* C2Os2Re2W in P63/mmc, hexagonal: DFT-r2SCAN atomic volume 11.9 Å³ per atom